1. Sn2SiGeO8 [Immm]: DFT (PBE) bulk elastic modulus 203 GPa
2. WP (11-20) surface [P-6m2, hexagonal], d_slab = 8.0 Å: revPBE density of states N(E) averaged over approximately E_F ± 0.2 eV 0.709 states/eV per atom
3. SrAg2Sn2 [I4/mmm, tetragonal]: vdW-DF2 heat of formation -0.3 eV/atom
4. Ti2GeO6 [C2, monoclinic]: DFT (PBEsol) (remark: doubtful: the cell and its end members may not have kept one structure) enthalpy of mixing ΔH_mix from the P3221 end members TiO2 and GeO2 1.223 meV/atom
5. MnS [R-3m, rhombohedral], Fe incorporated on the Mn sublattice (FeMn), sublattice concentration 1/14: DFT (PBEsol) (remark: doubtful: the moment doesn't fit the electron count, so bands are partly filled on this k-mesh) M_tot per cell 3.439 μB, maximum atom-resolved spin moment 3.916 μB
6. TiNbSi2 [Immm, orthorhombic]: DFT (PBEsol) density of states N(E) averaged over approximately E_F ± 0.2 eV 0.478 states/eV per atom, ⟨v_F⟩ 5.418 10⁵ m/s
7. GeSiO4 [Cmmm], (100) surface, 15.3 Å film: DFT (PBE) EA 5.4 eV
8. half-Heusler HfNiSn (110) surface [F-43m, cubic], d_slab = 10.8 Å: r2SCAN meta-GGA surface energy per unit area 2.1 J/m2